DFT results

r2SCAN gives Ir<sub>Si</sub> in zircon (ZrSiO<sub>4</sub>) (remark: this charge state isn't settled) a distance from the Ir atom to its nearest neighbour, O (charge -1) of 1.89 Å, a displacement of the Ir atom from the lattice site (charge -1) of 0.07 Å, a distance from the Ir atom to its nearest neighbour, O (charge -3) of 1.97 Å and a displacement of the Ir atom from the lattice site (charge -3) of 0.80 Å.
HSE06 predicts that Ir on Bi's site in Aurivillius-phase SrBi2Ta2O9 (Cmc21) has a distance from the Ir atom to its nearest neighbour, O (charge +1) of 1.92 Å, a displacement of the Ir atom from the lattice site (charge +1) of 0.43 Å, a distance from the Ir atom to its nearest neighbour, O (charge 0) of 1.94 Å, a displacement of the Ir atom from the lattice site (charge 0) of 0.44 Å, a distance from the Ir atom to its nearest neighbour, O (charge -1) of 1.95 Å and a displacement of the Ir atom from the lattice site (charge -1) of 0.98 Å.